## CaZnAs (space group No. 12), (010) slab, 10.5 Å slab
DFT (PBEsol) results
CBM depth below vacuum: 3.12 eV

## Ag2HgSiS3Se (space group Cm), (010) surface, 3.9 Å film
DFT (PBEsol) results
CBM depth below vacuum: 4.95 eV

## MgY₂CoO₆ (space group No. 148), (11-20) slab, 8.1 Å slab
hybrid DFT (HSE06) results
CBM depth below vacuum: 4.73 eV

## AlSb (space group No. 136), (100) slab, 11.2 Å slab
SOGGA results
CBM depth below vacuum: 4.63 eV
observed: AlSb (zincblende, F-43m): electron affinity = 3.65 eV